Calculated properties

* Ba2TiTe4 [P21/m]: HSE06 calculated smallest direct gap 1.85 eV, bandgap calculated with spin–orbit coupling (SOC) 1.79 eV, calculated smallest direct gap including spin–orbit coupling (SOC) 1.80 eV